First-principles data

Q: What does r²SCAN give for parawollastonite (CaSiO₃) (at 300 K)?
A: The a-axis κ_ph within one 100 nm crystallite is 2.9 W/mK, the b-axis κ_ph within one 100 nm crystallite is 4.1 W/mK and the single-grain lattice thermal conductivity κ_l (c axis, 100 nm grain) is 2.5 W/mK.

Q: What does r²SCAN give for Sr₂GeAsN (space group P2₁/m)?
A: The maximum phonon frequency is 711 cm⁻¹, the highest zone-centre LO frequency is 711 cm⁻¹, the arithmetic mean of the phonon frequencies is 188 cm⁻¹, the θ_D (from mean phonon frequency) is 360 K, the largest gap in the vibrational density of states (VDOS) is 290 cm⁻¹ and the energy of zero-point lattice vibrations is 34.9 meV per atom.

Q: What does r2SCAN + SOC give for holes in CdIn4P4Se (space group R3m) (remark: The undoped crystal's own electrons and holes change the coefficient by 10 μV/K or more up to 10¹⁸ per cm³ at 900 K, and the second set's often at heavier doping and lower temperature too. Those values hang on the gap, and on giving electrons and holes the same relaxation time. r2SCAN usually makes a gap too narrow. HSE06 gives these bands a gap of 1.24 eV)?
A: The 900 K Seebeck coefficient when doped to 1e+18 carriers per cubic centimeter is 589 μV/K, the 900 K Seebeck coefficient when doped to 1e+19 carriers per cubic centimeter is 454 μV/K, the 900 K Seebeck coefficient when doped to 1e+20 carriers per cubic centimeter is 265 μV/K and the 900 K Seebeck coefficient when doped to 1e+21 carriers per cubic centimeter is 110 μV/K.

Task: estimate the r²SCAN result for ordered In₀.₅Al₀.₅P (space group P4̄m2).
Answer: rms atomic displacement of indium per Cartesian direction at 298 K 0.094 Å, rms atomic displacement of aluminum per Cartesian direction at 298 K 0.089 Å and rms atomic displacement of phosphorus per Cartesian direction at 298 K 0.086 Å

Task: estimate the r2SCAN+rVV10 result for BiLa₂ (space group I4/mmm).
Answer: average on-site harmonic force constant for lanthanum 63 N/m and average on-site harmonic force constant for bismuth 82 N/m

Task: estimate the r²SCAN result for GaInZnO₄ (space group R3m).
Answer: stiffness coefficient c11 267 GPa, stiffness coefficient c12 148 GPa, stiffness coefficient c13 131 GPa, stiffness coefficient c33 274 GPa, stiffness coefficient c44 64.7 GPa and stiffness coefficient c14 -8.7 GPa

Task: estimate the r2SCAN+rVV10 result for Cd₂Ba₂As₃ (space group C2/m).
Answer: vibrational Helmholtz energy A_vib at 50 K 20 meV per atom, vibrational Helmholtz energy A_vib at 100 K 13 meV per atom, vibrational Helmholtz energy A_vib at 200 K -15 meV per atom, vibrational Helmholtz energy A_vib at 298 K -54 meV per atom, vibrational Helmholtz energy A_vib at 600 K -219 meV per atom and vibrational Helmholtz energy A_vib at 1000 K -498 meV per atom

Q: What does r²SCAN give for chalcopyrite CaGeN₂ (remark: signs depend on the cell's orientation)?
A: The electronic contribution to the Pockels coefficient r63 is -1.17 pm/V and the electronic contribution to the Pockels coefficient r41 is -1.25 pm/V.

Task: estimate the r²SCAN result for HfY₂O₅ (space group Cmcm).
Answer: mean atomic volume 15.5 Å³/atom

Task: estimate the r2SCAN+rVV10 result for MnNa₆Se₄ (space group P6₃mc) (at 300 K).
Answer: κ_L,a 0.96 W/mK, lattice contribution to the b-axis thermal conductivity 0.96 W/mK and lattice thermal conductivity κ_l in the c direction 1.1 W/mK

Q: What does r²SCAN give for MgZrO3 (space group R3c) (remark: signs depend on the cell's orientation)?
A: The piezoelectric charge constant (d15) is 7.7 pC/N, the piezoelectric charge constant (d22) is 2.6 pC/N, the piezoelectric charge constant (d31) is -1.1 pC/N and the piezoelectric charge constant (d33) is -1.4 pC/N.

Task: estimate the r2SCAN + SOC result for negative charge carriers (e⁻) in ordered Hf₀.₅Zr₀.₅Se₀.₅S₂.₅ (space group Pm) (remark: The undoped crystal's own electrons and holes change the coefficient by 10 μV/K or more up to 10¹⁸ per cm³ at 900 K, and the second set's often at heavier doping and lower temperature too. Those values hang on the gap, and on giving electrons and holes the same relaxation time. r2SCAN usually makes a gap too narrow. HSE06 gives these bands a gap of 1.76 eV).
Answer: maximum S²σ/τ at 300 K 20 ×10¹⁰ W/(m K² s), maximum S²σ/τ at 600 K 49 ×10¹⁰ W/(m K² s) and maximum S²σ/τ at 900 K 76 ×10¹⁰ W/(m K² s)